{"compound": "La8O8Te3Se", "space_group": "P4/mmm, No. 123", "system": "T/K = 300", "method": "r2SCAN", "median speed of the phonons responsible for heat conduction along the hardest heat-flow direction [km/s]": 1.9, "median lifetime of heat-carrying phonons along the direction of lowest thermal conductivity [ps]": 19}
{"compound": "Cd2OTe", "space_group": "I-42d, No. 122", "method": "r2SCAN", "vib. free energy (50 K) [meV per atom]": 30, "vib. free energy (100 K) [meV per atom]": 24, "vib. free energy (200 K) [meV per atom]": -1, "vib. free energy (298 K) [meV per atom]": -36, "vib. free energy (600 K) [meV per atom]": -186, "vib. free energy (1000 K) [meV per atom]": -444}
{"compound": "RhSnS", "space_group": "P21/c", "system": "electrons", "method": "r2SCAN with spin–orbit coupling", "remark": "The undoped crystal's own electrons and holes change the coefficient by 10 μV/K or more up to 10¹⁹ per cm³ at 300 K, up to 10²⁰ at 600 K and up to 10²¹ at 900 K, and the second set's often at heavier doping and lower temperature too. Those values, of which some even have their sign reversed, hang on the gap, and on giving electrons and holes the same relaxation time. r2SCAN usually makes a gap too narrow. HSE06 gives these bands a gap of 0.53 eV", "max. power factor/τ (T = 300 K) [×10¹⁰ W/(m K² s)]": 14, "max. power factor/τ (T = 600 K) [×10¹⁰ W/(m K² s)]": 37, "max. power factor/τ (T = 900 K) [×10¹⁰ W/(m K² s)]": 48}
{"compound": "CdSiN2", "space_group": "I-42d, No. 122", "system": "electron carriers", "method": "HSE06 with spin–orbit coupling", "max. power factor/τ (T = 300 K) [×10¹⁰ W/(m K² s)]": 2.4, "max. power factor/τ (T = 600 K) [×10¹⁰ W/(m K² s)]": 6.5, "max. power factor/τ (T = 900 K) [×10¹⁰ W/(m K² s)]": 12}